Computed values

compound  space group  method  remark  result
trigonal NbWMo₂Se₈  P3m1, no. 156  PBE+D3(BJ)  -  density of electronic states g(E) within roughly 0.4 eV on either side of the Fermi level 0.218 states/eV per atom
SbInSe2Te  R3m  r²SCAN0  doubtful: the step to a band edge, which was taken from another method's bands, may not hold here  calculated E_g^dir 1.071 eV
hexagonal ZrSiC₂  P6₃mc, no. 186  DFT (PBEsol)  doubtful  cell length c 11.22 angstrom
orthorhombic NaBiSe₂  Imma, no. 74  PBE+D3  -  total energy with respect to the R3̄m-ordered phase 63.08 meV/atom